First-principles data

orthorhombic HfFe2Ni3 in Imm2 by RPA@PBEsol (remark: doubtful: it includes the strain energy of another functional's geometry) -> formation energy -0.21 eV per atom